Computed values

According to r2SCAN meta-GGA, the Li3AuZnAlAs3(301) surface [C2221] has a surface formation energy of 0.6 J m-2.
At the r2SCAN meta-GGA level, the BeInGaSnAs4(110) surface [I-4] shows a surface formation energy of 0.7 J m-2.
At the r2SCAN meta-GGA level, the (001) surface of CuB4As3S2 [I-4m2] (remark: may be polar) shows a surface formation energy of 1.4 J m-2.
At the r2SCAN meta-GGA level, the (310) surface of Tb2InGe2 [P4/mbm] shows a surface formation energy of 0.9 J m-2.
At the r2SCAN meta-GGA level, the VMn2Fe(100) surface [Fm-3m] shows a surface formation energy of 1.9 J m-2.
At the r2SCAN meta-GGA level, the AgCd2AlS4(101) surface [I-42m] (remark: may be polar) shows a surface formation energy of 0.7 J m-2.
At the r2SCAN meta-GGA level, the TiZnSb2(103) surface [I-42d] (remark: may be polar) shows a surface formation energy of 0.3 J m-2.
At the r2SCAN meta-GGA level, the Pb2SnGeTe4(11-3) surface [Cm] shows a surface formation energy of 0.2 J m-2.